Within r²SCAN+SOC, BaZnPb6 in P4/mmm is found to have a density of states within about 0.2 eV of the Fermi level of 0.386 states/eV per atom.
Within PBEsol+SOC, Zn3CuO in Pm-3m (on the lattice of Ni3CuO) is found to have a density of states within about 0.2 eV of the Fermi level of 0.230 states/eV per atom.
Within DFT-PBEsol, Ca2ScAg4Ge3 in P-4m2 is found to have a density of states within about 0.2 eV of the Fermi level of 0.420 states/eV per atom, a shear modulus (Hill average) of 26.69 GPa, a Young's modulus (Hill average) of 71.40 GPa, an elastic constant C11 of 93.29 GPa, an elastic constant C12 of 62.96 GPa and an elastic constant C13 of 57.71 GPa.
η-AuSn4 in Ccce (+1% biaxial strain in the (001) plane) was studied in DFT-r2SCAN, where its density of states within about 0.2 eV of the Fermi level equals 0.421 states/eV per atom, its energy relative to the unstrained cell equals 1.718 meV/atom and its mean in-plane stress, positive in tension equals 0.901 GPa.
Within DFT-HSE06, Ti3Mo3CN2 in P31m (on the lattice of Zr3Ti3CN2) is found to have a density of states within about 0.2 eV of the Fermi level of 0.334 states/eV per atom.
InAl2C in P63/mmc (at 4 GPa) was studied in DFT-r2SCAN, where its density of states within about 0.2 eV of the Fermi level equals 0.117 states/eV per atom.
Nb5MoSn2 in P-4m2 (-3% biaxial strain in the (001) plane, other dimensions held) was studied in WC, where its density of states within about 0.2 eV of the Fermi level equals 0.936 states/eV per atom.
Within DFT-r2SCAN, Y2Pt4ZnGa3 in P-4m2 is found to have a density of states within about 0.2 eV of the Fermi level of 0.409 states/eV per atom.
Within WC, SrLa2Ag3Au3 in P-62m is found to have a density of states within about 0.2 eV of the Fermi level of 0.678 states/eV per atom.
Within DFT-PBEsol, PdAuAg2Sn6 in P2 (+1.6% uniaxial strain along [100], other dimensions held) is found to have a density of states within about 0.2 eV of the Fermi level of 0.410 states/eV per atom, an energy relative to the unstrained cell of 1.736 meV/atom and a uniaxial stress, positive in tension of 1.487 GPa.
Within revTPSS, cobalt distannide (CoSn2) in I4/mcm is found to have a density of states within about 0.2 eV of the Fermi level of 0.485 states/eV per atom.
Within optB88-vdW, Au2CuZrTe4 in I-42m is found to have a density of states within about 0.2 eV of the Fermi level of 0.811 states/eV per atom.
Within r²SCAN+rVV10, LaTeSe2O in P4/nmm (+1.5% biaxial strain in the (001) plane) is found to have a density of states within about 0.2 eV of the Fermi level of 0.164 states/eV per atom.
Within MS1, YMnCuSb2 in I-4m2 (remark: not the ground state) is found to have a density of states within about 0.2 eV of the Fermi level of 0.574 states/eV per atom, a spin polarisation near the Fermi level of -46.37 % and a largest spin moment on one atom of 3.673 μB.
Nb3WO6 in R3 was studied in DFT-r2SCAN, where its density of states within about 0.2 eV of the Fermi level equals 0.656 states/eV per atom.
Within DFT-PBEsol, CaO4 in C2/c is found to have a density of states within about 0.2 eV of the Fermi level of 0.845 states/eV per atom.
CaNbO3 in Pm-3m (on the lattice of CaVO3) was studied in DFT-r2SCAN, where its density of states within about 0.2 eV of the Fermi level equals 0.191 states/eV per atom.
Within DFT-r2SCAN, CoAgAl2 in Fm-3m (at 5 GPa) is found to have a density of states within about 0.2 eV of the Fermi level of 0.544 states/eV per atom and a mean Fermi velocity of 5.450 10⁵ m/s.
BaBiF6 in C2/m (on the lattice of CaBiF6) was studied in r²SCAN+D3(BJ), where its density of states within about 0.2 eV of the Fermi level equals 0.533 states/eV per atom.
Ba2Pd6GaAs in R-3m (-1.5% uniaxial strain along [0001], other dimensions held) was studied in OFR2 (remark: doubtful: the average over energy may be far from the value at the Fermi level itself, and can even change the other way), where its density of states within about 0.2 eV of the Fermi level equals 0.311 states/eV per atom.
Within DFT-r2SCAN, Ni2AuSn4 in R-3m (+3.6% biaxial strain in the (11-20) plane) is found to have a density of states within about 0.2 eV of the Fermi level of 0.395 states/eV per atom, an energy relative to the unstrained cell of 23.93 meV/atom and a mean in-plane stress, positive in tension of 4.907 GPa.
Within vdW-DF-C09, VAu3 in Pm-3m is found to have a density of states within about 0.2 eV of the Fermi level of 0.844 states/eV per atom, a mean Fermi velocity of 3.077 10⁵ m/s, a spin polarisation near the Fermi level of 43.23 % and a largest spin moment on one atom of 2.659 μB.
Within DFT-PBEsol, Nb2Mo2CN3 in P3m1 (at 1.5 GPa) is found to have a density of states within about 0.2 eV of the Fermi level of 0.400 states/eV per atom.
Within DFT-r2SCAN, Co2TaSi2 in I4/mmm (-2.4% biaxial strain in the (100) plane) is found to have a density of states within about 0.2 eV of the Fermi level of 0.430 states/eV per atom, an energy relative to the unstrained cell of 19.87 meV/atom and a mean in-plane stress, positive in tension of -10.87 GPa.